Computed values

Task: estimate the PBEsol (partly with r2SCAN force constants) + T-matrix and Boltzmann transport result for the Cr_Ga defect in monoclinic gallium(III) oxide (octahedral Ga site, charge state +1, 2 unpaired electrons, no free-carrier scattering, 1×10²⁰ cm⁻³) (remark: the same calculation in r2SCAN missed its lab check on dopants that give free carriers; the defect's scattering is probably a little low; leaves out scattering by the defect's spin or reorientation; the change in the bonds probably reaches beyond the atoms calculated; the longest shear waves are probably too slow; sensitive to a small gap between the defect's levels).
Answer: average phonon-defect scattering rate at 1 THz 0.42 ns⁻¹

Task: estimate the PBEsol (partly with r2SCAN force constants) + T-matrix and Boltzmann transport result for interstitial Ni in wurtzite AlN [P63mc] (charge +1, 1 unpaired electron, no free-carrier scattering, 1e20 defects/cm³) (remark: the same calculation in r2SCAN missed its lab check on dopants that give free carriers; the defect's scattering is probably a little low; leaves out scattering by the defect's spin or reorientation; sensitive to a small gap between the defect's levels).
Answer: average phonon-defect scattering rate at 2 THz 37 ns⁻¹, average phonon-defect scattering rate at 3 THz 28 ns⁻¹, average phonon-defect scattering rate at 4 THz 140 ns⁻¹, average phonon-defect scattering rate at 6 THz 110 ns⁻¹, average phonon-defect scattering rate at 8 THz 120 ns⁻¹ and average phonon-defect scattering rate at 12 THz 85 ns⁻¹